Computed values

amorphous In-Ga-Zn-O (In:Ga:Zn = 1:4:1), Ga atom (bonded to 4 O at 1.82 to 1.85 Å), defect-free, melt-quenched sample 6 | HSE06 on r2SCAN geometries (remark: such values missed their lab check; a learned potential made the glass; the sign means little, as η is near 1) | ⁷¹Ga quadrupole coupling constant (C_Q): -9.4 MHz
amorphous In-Ga-Zn-O (In:Ga:Zn = 1:3:2), Ga atom (bonded to 4 O at 1.80 to 1.86 Å) (the lower in coupling of 2 such), defect-free, melt-quenched sample 6 | HSE06 on r2SCAN geometries (remark: such values missed their lab check; a learned potential made the glass) | ⁷¹Ga quadrupole coupling constant (C_Q): -10.8 MHz
amorphous Ga-Zn mixed oxide with a molar Ga-to-Zn ratio of 2:1, Ga atom (bonded to 4 O; 3.98 Å from the defect) at interstitial H (charge -1; as H on metal; nearest metals Zn at 1.6 Å, Ga at 1.8 Å, Ga at 2.9 Å, Zn at 3.1 Å and Zn at 3.2 Å) | HSE06 on r2SCAN geometries (remark: such values missed their lab check; a learned potential made the glass; usually not the lowest form at this charge) | ⁷¹Ga quadrupole coupling constant (C_Q): -16.8 MHz
amorphous Ga-Zn mixed oxide with a molar Ga-to-Zn ratio of 5:1, Ga atom (bonded to 4 O at 1.80 to 1.90 Å), defect-free, melt-quenched sample 8 | DFT (r2SCAN) (remark: such values missed their lab check; a learned potential made the glass) | ⁷¹Ga quadrupole coupling constant (C_Q): -12.3 MHz | asymmetry parameter η of the electric field gradient tensor: 0.69
amorphous In-Ga-Zn-O (In:Ga:Zn = 1:3:6), Ga atom (with a share of the trapped electrons; neighbours O at 1.91, 1.92 and 1.96 Å; nearest metal Zn at 2.49 Å; 1.54 Å from the defect) at an O vacancy with one H 2.9 Å away (charge -1; as H on metal; the missing O was bonded to 1 Ga and 2 Zn; the metals nearest to the vacant site are Ga at 1.5 Å, Zn at 1.7 Å, Zn at 1.8 Å, Zn at 2.7 Å and Ga at 3.3 Å) | DFT (r2SCAN) (remark: such values missed their lab check; a learned potential made the glass; metals trap two of the electrons, and in HSE06 such forms are almost never as stable as charge +1) | ⁷¹Ga quadrupole coupling constant (C_Q): -22.8 MHz | asymmetry parameter η of the electric field gradient tensor: 0.39
non-crystalline Ga2O3, Ga atom (with a share of the trapped electrons; neighbours O at 1.92, 1.97 and 2.11 Å; nearest metal Ga at 2.85 Å; 3.16 Å from the defect) at interstitial H (charge -1; as a hydroxyl; nearest metals Ga at 2.5 Å, Ga at 2.5 Å, Ga at 2.7 Å, Ga at 3.2 Å and Ga at 3.2 Å) | DFT (r2SCAN) (remark: such values missed their lab check; a learned potential made the glass; metals trap two of the electrons) | ⁷¹Ga quadrupole coupling constant (C_Q): -32.7 MHz | asymmetry parameter η of the electric field gradient tensor: 0.60
amorphous In-Ga-Zn oxide (In:Ga:Zn = 1:2:1), Ga atom (bonded to 4 O; 3.85 Å from the defect) at interstitial H (charge -1; as a hydroxyl; nearest metals In at 2.5 Å, Zn at 2.6 Å, In at 2.7 Å, In at 2.7 Å and Zn at 2.8 Å) | LAK on r2SCAN geometries (remark: such values missed their lab check; a learned potential made the glass; it may ionize in a larger cell; metals trap two of the electrons, and in HSE06 such forms are almost never as stable as charge +1; includes a lasting rearrangement of the glass) | ⁷¹Ga quadrupole coupling constant (C_Q): 22.4 MHz
amorphous In-Ga mixed oxide with a molar In-to-Ga ratio of 1:2, Ga atom (bonded to 4 O at 1.83 to 1.89 Å), defect-free, melt-quenched sample 5 | DFT (r2SCAN) (remark: such values missed their lab check; a learned potential made the glass; the sign means little, as η is near 1) | ⁷¹Ga quadrupole coupling constant (C_Q): 18.0 MHz | asymmetry parameter η of the electric field gradient tensor: 0.99
amorphous In-Ga mixed oxide with a molar In-to-Ga ratio of 1:5, Ga atom (bonded to 5 O; 3.23 Å from the defect) at an O vacancy holding one H (charge -1; as H on metal; the missing O was bonded to 1 In and 2 Ga; nearest metals Ga at 1.3 Å, Ga at 1.8 Å, In at 2.4 Å, Ga at 3.1 Å and Ga at 3.6 Å) | DFT (r2SCAN) (remark: such values missed their lab check; a learned potential made the glass; the structure isn't a minimum in HSE06; it may ionize in a larger cell; metals trap two of the electrons, and in HSE06 such forms are almost never as stable as charge +1) | ⁷¹Ga quadrupole coupling constant (C_Q): -12.4 MHz | asymmetry parameter η of the electric field gradient tensor: 0.60
amorphous Ga-Zn mixed oxide with a molar Ga-to-Zn ratio of 1:2, Ga atom (bonded to 4 O; 2.40 Å from the defect) at interstitial H (charge -1; as H on metal; nearest metals Ga at 1.6 Å, Ga at 2.4 Å, Zn at 3.0 Å, Zn at 3.2 Å and Zn at 3.3 Å) | HSE06 on r2SCAN geometries (remark: such values missed their lab check; a learned potential made the glass; usually not the lowest form at this charge; includes a lasting rearrangement of the glass) | ⁷¹Ga quadrupole coupling constant (C_Q): 20.5 MHz
amorphous Ga-Zn mixed oxide with a molar Ga-to-Zn ratio of 1:1, Ga atom (bonded to 4 O; 3.21 Å from the defect) at an O vacancy (charge +2; the missing O was bonded to 2 Ga and 2 Zn; nearest metals Ga at 2.2 Å, Zn at 2.4 Å, Zn at 2.5 Å, Ga at 2.6 Å and Ga at 3.2 Å) | DFT (r2SCAN) (remark: such values missed their lab check; a learned potential made the glass) | ⁷¹Ga quadrupole coupling constant (C_Q): 13.1 MHz | asymmetry parameter η of the electric field gradient tensor: 0.82
amorphous In-Ga oxide (In:Ga = 1:1), Ga atom (bonded to 4 O at 1.80 to 1.92 Å), defect-free, quenched sample 6 | HSE06 on r2SCAN geometries (remark: such values missed their lab check; a learned potential made the glass; the sign means little, as η is near 1) | ⁷¹Ga quadrupole coupling constant (C_Q): -27.3 MHz
amorphous In-Ga-Zn oxide (In:Ga:Zn = 3:1:1), Ga atom (bonded to 4 O; 3.29 Å from the defect) at an O vacancy (charge +2; the missing O was bonded to 2 In and 1 Ga; nearest metals Ga at 1.7 Å, In at 2.1 Å, In at 2.3 Å, In at 3.2 Å and Ga at 3.3 Å) | DFT (r2SCAN) (remark: such values missed their lab check; a learned potential made the glass) | ⁷¹Ga quadrupole coupling constant (C_Q): -24.9 MHz | asymmetry parameter η of the electric field gradient tensor: 0.85
amorphous In-Ga mixed oxide with a molar In-to-Ga ratio of 3:1, Ga atom (bonded to 5 O at 1.95 to 2.04 Å), defect-free, melt-quenched sample 5 | HSE06 on r2SCAN geometries (remark: such values missed their lab check; a learned potential made the glass) | ⁷¹Ga quadrupole coupling constant (C_Q): 15.9 MHz
amorphous In-Ga-Zn-O (In:Ga:Zn = 3:2:1), Ga atom (bonded to 5 O; 3.79 Å from the defect) at an O vacancy (charge +2; the missing O was bonded to 4 In; nearest metals In at 2.2 Å, In at 2.4 Å, In at 2.5 Å, In at 2.5 Å and In at 3.0 Å) | HSE06 on r2SCAN geometries (remark: such values missed their lab check; a learned potential made the glass) | ⁷¹Ga quadrupole coupling constant (C_Q): -16.6 MHz
amorphous In-Ga-Zn oxide (In:Ga:Zn = 2:3:1), Ga atom (bonded to 4 O; 3.59 Å from the defect) at an O vacancy with one H 2.9 Å away (charge -1; as H on metal; the missing O was bonded to 1 In and 2 Ga; the metals nearest to the vacant site are Ga at 1.4 Å, Ga at 1.6 Å, In at 2.2 Å, Ga at 2.8 Å and Ga at 3.5 Å) | HSE06 on r2SCAN geometries (remark: such values missed their lab check; a learned potential made the glass; metals trap two of the electrons, and in HSE06 such forms are almost never as stable as charge +1) | ⁷¹Ga quadrupole coupling constant (C_Q): 21.1 MHz
amorphous In-Ga mixed oxide with a molar In-to-Ga ratio of 2:1, Ga atom (bonded to 5 O; 3.75 Å from the defect) at interstitial H (charge -1; as H on metal; nearest metals Ga at 1.7 Å, In at 1.9 Å, In at 2.9 Å, In at 3.2 Å and Ga at 3.6 Å) | DFT (r2SCAN) (remark: such values missed their lab check; a learned potential made the glass; usually not the lowest form at this charge; the sign means little, as η is near 1) | ⁷¹Ga quadrupole coupling constant (C_Q): 13.7 MHz | asymmetry parameter η of the electric field gradient tensor: 0.97
amorphous In-Ga-Zn-O (In:Ga:Zn = 2:1:3), Ga atom (bonded to 5 O; 3.47 Å from the defect) at interstitial H (charge +1; as a hydroxyl; nearest metals Zn at 2.3 Å, Zn at 2.5 Å, Zn at 2.5 Å, Zn at 2.6 Å and Ga at 2.8 Å) | LAK on r2SCAN geometries (remark: such values missed their lab check; a learned potential made the glass) | ⁷¹Ga quadrupole coupling constant (C_Q): 19.1 MHz
amorphous In-Ga-Zn-O (In:Ga:Zn = 2:1:1), Ga atom (bonded to 4 O; to 5 O without the defect; 2.21 Å from the defect) at an O vacancy (charge +2; the missing O was bonded to 1 In and 2 Ga; nearest metals Ga at 1.7 Å, Ga at 2.2 Å, In at 2.3 Å, Zn at 3.1 Å and In at 3.3 Å) | HSE06 on r2SCAN geometries (remark: such values missed their lab check; a learned potential made the glass; includes a lasting rearrangement of the glass; the sign means little, as η is near 1) | ⁷¹Ga quadrupole coupling constant (C_Q): -14.3 MHz
amorphous InGaZnO4 generated with a cooling rate of 3 K/ps, Ga atom (with a share of the trapped electrons; neighbours O at 1.93, 2.03, 2.03 and 2.07 Å; nearest metal Ga at 2.60 Å; 1.21 Å from the defect) at an O vacancy with one H 3.7 Å away (charge -1; as H on metal; the missing O was bonded to 1 In, 1 Ga and 2 Zn; the metals nearest to the vacant site are Ga at 1.2 Å, Ga at 1.7 Å, Ga at 2.8 Å, Zn at 3.0 Å and In at 3.3 Å) | LAK on r2SCAN geometries (remark: such values missed their lab check; a learned potential made the glass; it may ionize in a larger cell; metals trap two of the electrons, and in HSE06 such forms are almost never as stable as charge +1; the sign means little, as η is near 1) | ⁷¹Ga quadrupole coupling constant (C_Q): -13.8 MHz | asymmetry parameter η of the electric field gradient tensor: 0.82